Computed values

r2SCAN run on Pd6SrSb4 [P-6m2, hexagonal] finished: formation energy = -0.58 eV/atom
r2SCAN run on HfIn3F9 [Cc, monoclinic] finished: formation energy = -2.94 eV/atom
r2SCAN run on Rh2Ni3Fe [C2/m, monoclinic] finished: formation energy = -0.03 eV/atom
r2SCAN run on In3Au2 [P63/mmc, hexagonal] finished: formation energy = -0.30 eV/atom
r2SCAN+rVV10 run on C6H6CoNO3P [P-1, triclinic] finished: formation energy = -0.55 eV/atom
r2SCAN+rVV10 run on TlCs2Sb2Cl9 [P-3m1, trigonal] finished: formation energy = -1.52 eV/atom
r2SCAN+rVV10 run on SnBa3N [Pm-3m, cubic] finished: formation energy = -0.73 eV/atom
r2SCAN run on Pt3FeSc4 [P4/mmm, tetragonal] finished: formation energy = -0.97 eV/atom
r2SCAN run on Al5SrBa4Ge [P-6m2, hexagonal] finished: formation energy = -0.39 eV/atom
r2SCAN run on PaSe2O6F [C2/c, monoclinic] finished: formation energy = -2.02 eV/atom
r2SCAN+U+rVV10 run on FeTeBr7 [P1, triclinic] finished: formation energy = -0.49 eV/atom
r2SCAN+rVV10 run on ordered W0.25Mo0.75SeS [P-6m2, hexagonal] finished: formation energy = -0.83 eV/atom